{"compound": "insertion of P(NH₂) into the H₃Ge–OH bond", "method": "MP2 (PySCF)", "net energy change from reactants to products [kJ/mol]": -222.98}